Calculated properties

Task: estimate the HSE06 on r2SCAN geometries result for a Ga atom (bonded to 4 O at 1.83 to 1.89 Å) (the highest in coupling of 3 such) in amorphous In-Ga-Zn oxide (In:Ga:Zn = 2:1:1) (defect-free, quenched sample 6) (remark: such values missed their lab check; a learned potential made the glass).
Answer: ⁷¹Ga C_Q 19.5 MHz

Q: What does PBE0-D3(BJ)//ωB97X-D3(BJ) give for dissociative ionization of gaseous OsCl by electron impact to form Os⁺ + Cl + 2 e⁻ (remark: not checked against measurements; includes a large, rough spin-orbit shift)?
A: The 0 K thermochemical limit for the reaction is 11.91 eV.

Task: estimate the HSE06 on r2SCAN geometries result for an O atom (bonded to 1 Ga and 3 Zn; 1.96 Å from the defect) at an O vacancy (charge +2; the missing O was bonded to 1 Ga and 3 Zn; nearest metals Ga at 2.1 Å, Zn at 2.2 Å, Zn at 2.2 Å, Zn at 2.2 Å and Ga at 3.0 Å) in a-GaZnO (Ga:Zn = 1:1) (remark: such values missed their lab check; a learned potential made the glass; includes a lasting rearrangement of the glass).
Answer: ¹⁷O quadrupole coupling C_Q (eQV_zz/h) -3.88 MHz

Q: What does r²SCAN give for an O atom (neighbours Zn at 1.96 Å (which has 4 O), Zn at 1.97 Å (4 O), In at 2.06 Å (4 O); 2.31 Å from the defect) at interstitial H (charge -1; as H on metal; nearest metals In at 1.8 Å, Zn at 2.0 Å, In at 2.2 Å, In at 2.7 Å and Zn at 2.8 Å) in amorphous InGaZnO4 (remark: not checked against measurements; a learned potential made the glass; usually not the lowest form at this charge; without the cell's charged background, about 0.2 eV higher per unit of positive charge; with the core hole its sign may differ)?
A: The O 1s binding energy shift in the initial-state approximation, relative to the O mean in the pristine film is -0.49 eV and the initial-state O 1s core-level binding energy shift relative to the same atom in the defect-free structure is -0.90 eV.

Q: What does HSE06 on r2SCAN geometries give for an In atom (bonded to 6 O; 2.85 Å from the defect) at interstitial H (charge -1; as a hydroxyl; nearest metals In at 2.6 Å, Zn at 2.6 Å, In at 2.7 Å, Zn at 2.7 Å and In at 2.8 Å) in amorphous In-Ga-Zn oxide (In:Ga:Zn = 5:1:6) (remark: such values missed their lab check, which had only other elements; a learned potential made the glass; the structure isn't a minimum in HSE06; it may ionize in a larger cell; metals trap two of the electrons, and in HSE06 such forms are almost never as stable as charge +1)?
A: The ¹¹⁵In C_Q is -199 MHz.

Q: What does CCSD(T)//ωB97X-D3(BJ) give for gaseous AsH2Me (name: methylarsine)?
A: The vertical IE is 9.65 eV and the adiabatic IP is 8.99 eV.

Q: What does transition-state theory on optB88-vdW//r2SCAN+rVV10 give for the reaction [S]* + Ta(NMe2)5 → NMe2* + [S]Ta(NMe2)4* (Ta(NMe2)5 = pentakis(dimethylamido)tantalum) at a full inhibitor layer of butanethiol (bound by BuSH → C4H9* + S* + ½ H2; 2.7 per nm²), less one molecule per cell, on bare tungsten(110) (supercell area 1.48 nm², p_gas = 10 Pa) (remark: not checked against measurements; from a constrained structure, not a true saddle; with estimated vibrations)?
A: The log k (base 10, k in s⁻¹) for the surface reaction from the adsorbed state at 250 °C is 1.0.

Task: estimate the ωB97M-V/SMD//B3LYP-D4 result for the aqueous cleavage of the Si-N bond of Si(OH)2F-NHSiH3 (a cluster model of silicon nitride) by water (helped by H3PO4) (3 further explicit waters, etchant at 1 mol/L, associative path) (remark: this method missed its lab check; ωB97M-V's Si-N barriers are far below those from measured etch rates).
Answer: gas-phase electronic term ΔE‡_gas of the Gibbs energy of activation at 25 °C -98.8 kJ mol⁻¹, continuum solvation component of the Gibbs free energy barrier at 25 °C 73.2 kJ mol⁻¹, ΔZPVE term in ΔG‡ (25 °C) 8.0 kJ mol⁻¹, thermal correction to ΔH‡ at 25 °C (ZPE not included) -5.9 kJ mol⁻¹ and ΔG‡ − ΔH‡ at 25 °C (entropic term, −TΔS‡) 68.0 kJ mol⁻¹

Task: estimate the r2SCAN+rVV10 result for a free-standing (-111) film of 8 cation layers cut from monoclinic (P21/c) ZrO2 (with 4 H2O taken up on each face per 44 Å² cell) (remark: not checked against measurements; some molecules are loosely bound and turn easily; sensitive to the arrangement of H).
Answer: average Bader charge per cation in cation layer 7 from the higher-E_vac surface 2.68 e and average Bader charge per cation in cation layer 8 from the higher-E_vac surface 2.68 e

Q: What does r²SCAN give for wurtzite ZnO with Mg on 66.7% of the cation sites ((0001) film at -1% biaxial strain, one quasi-random Mg32Zn16O48 cell, single domain) (remark: not checked against measurements)?
A: The piezoelectric stress coefficient e33 is 1.40 C/m2, the piezoelectric stress coefficient e31 is -0.68 C/m2, the piezoelectric stress coefficient e15 is -0.48 C/m2 and the effective piezoelectric stress coefficient e31,f of a clamped film is -1.41 C/m2.

Task: estimate the DD-PBE0 on HSE06 geometries result for the (F(O)–V(N)) defect complex in orthorhombic Si2N2O (Cmc21) (charge -1, spin 1/2, about C1 symmetry, nucleus: Si with 1 O at 1.64 Å, 2 N at 1.74 to 1.76 Å and 1 Si at 2.52 Å, 3.6 Å from the atom with the most spin).
Answer: Voronoi spin population of the atom 0.092 electrons

Task: estimate the r2SCAN+rVV10 result for the reaction [C5H7O2]* + Hf(NMe2)4 → NMe2* + [C5H7O2]Hf(NMe2)3* (Hf(NMe2)4 = tetrakis(dimethylamido)hafnium) at a full inhibitor layer of acetylacetone (enol) (bound by Hacac + OH* → C5H7O2* + H2O; 3.1 per nm²) on amorphous Ta2O5 with 4.7 OH per nm² (1.27 nm² cell) (remark: not checked against measurements; an unconfirmed saddle; one patch of a glass that a learned potential made; the slab has a lower form).
Answer: E_TS − E(separated reactants) 0.71 eV and reaction barrier from the adsorbed state 1.56 eV